First-principles data

formula & space group & system & theory & remark & result \\
\hline
anatase TiO$_2$ co-doped with 3 Ta and 1 Li on Ti sites per 16 formula units & - & lowest-energy atomic arrangement found, Pmm2 after optimization at zero stress, referred to ideal anatase axes a ≤ b & PBEsol on r2SCAN+rVV10 geometries & not checked against measurements & mean Born effective charge of Li along a 1.27 e; mean Born effective charge of Li along b 1.31 e; mean Born effective charge of Li along c 1.24 e; mean Born effective charge of O along a -3.13 e; mean Born effective charge of O along b -3.11 e; mean Born effective charge of O along c -2.72 e \\
wurtzite ZnO & P6$_3$mc, no. 186 & Re dopant on a Zn site, charge +2, spin 3/2, about Cs symmetry, nucleus: Re with 5 O at 1.92 to 2.09 Å, part of the defect and with the most spin & DD-PBE0 on HSE06 geometries & transition-metal guests' couplings missed their lab check; the orbital term is left out, and may be large & axial ¹⁸⁷Re hyperfine coupling b (A∥ = a + 2b) -17.3 MHz \\
gas-phase silylation Ir(hfac)(CO)2 + SiH4 → Ir(SiH3)(CO)2 + Hhfac & - & Hhfac: hexafluoroacetylacetone (enol), hfac: hexafluoroacetylacetonate & r2SCAN-D4//ωB97X-D3(BJ) & not checked against measurements & transition-state enthalpy at 298 K (relative to the separated reactants, singlet path, step 2 of 2) 61.9 kJ/mol \\
(100)-oriented germanium (2x1 reconstruction, each dimer atom passivated by one hydrogen atom) & - & ordered monolayer of the alkene C13H27N (Ge-H* + R-CH=CH2 → Ge-CH2CH2R*, R = 11-aminoundecyl), 1-molecule cell, 3.13 molecules/nm² & BEEF-vdW on rev-vdW-DF2 geometries & not checked against measurements & reaction energy per molecule (from the uncoated surface and the gas, negative if favourable) -1.92 eV \\
surface of amorphous HfO$_2$, initially bare, where 0.8 O per nm² are each replaced by 2 F & - & recoil ejection of Hf from the surface, Hf launched straight out along the surface normal, E$_{recoil}$ = 19.77 eV, 5×Hf-O + 1×Hf-F bonds, 1.08 Å under the highest atom, A = 1.19 nm², T = 0 K, one run & r2SCAN molecular dynamics & a learned potential made the glass & angle of its flight from the normal (as the HfFO2 comes clear) 25 degrees; kinetic energy of its lateral motion (as the HfFO2 comes clear) 0.41 eV; kinetic energy of its rotation and vibration (as the HfFO2 comes clear) 1.73 eV; kinetic energy of the slab (as the HfFO2 comes clear) 1.44 eV; largest displacement in the slab (as the HfFO2 comes clear) 0.74 Å \\
Re substituted at the Ti position in non-crystalline Ti$_{35}$Al$_{15}$N$_{50}$ & - & unweighted average over sites & r2SCAN meta-GGA & not checked against measurements; a learned potential made the glass; some hops don't start from their lowest state; sites were chosen for an easy hop of the host's atom & barrier to hop into a neighbouring Ti vacancy 0.66 eV \\
BH$_2$N(C(CH$_3$)(NCH$_3$))(CH$_3$) on Cu(111) & - & - & r2SCAN+rVV10//rev-vdW-DF2 & the same calculation in rev-vdW-DF2 missed its lab check on binding energies; a lower, chelated state may have been missed & harmonic free energy of adsorption at 10 Pa (200 °C) -0.29 eV; harmonic free energy of adsorption at 10 Pa (300 °C) 0.01 eV; harmonic free energy of adsorption at 10 Pa (400 °C) 0.30 eV \\
SiHI$_2$(ads) on (Co,Si)-terminated CoSi(100) with CH$_2$CHCH$_2$(ads) already present at 3.4 nm⁻² & - & 1.17 nm² of surface per periodic cell & r2SCAN+rVV10//rev-vdW-DF2 & the same calculation in rev-vdW-DF2 missed its lab check on clean surfaces; the layer rearranges into a higher form than its reference, and a lower one may exist; the slab's lower magnetic state isn't used & formation energy (against HI(g), SiH4(g) and H2(g)) -2.97 eV; change in adsorption energy from the clean surface (positive if weaker) 1.16 eV \\